Task: estimate the r²SCAN result for a Zn atom (bonded to 5 O at 1.98 to 2.26 Å) in amorphous phase of InGaZnO4 (3 K/ps quench) (sample 2, generated by quenching, no defect introduced) (remark: such values missed their lab check; a learned potential made the glass).
Answer: nuclear quadrupole coupling constant C_Q of ⁶⁷Zn 15.4 MHz and electric field gradient asymmetry parameter 0.76